DFT results

Q: What does r2SCAN give for Zn diffusion along the Cu(111)/O-terminated α-quartz SiO2(0001) coincidence interface (periodic interface cell with 4:1 surface cells, 0° between the lattices, SiO2 strain 2.8% × 2.8%) (remark: this method missed its lab check; an idealized interface)?
A: The Em(Zn_Cu–V_Cu) along [-101] is 1.52 eV and the Em(Zn_Cu–V_Cu) along [1-21] is 1.52 eV.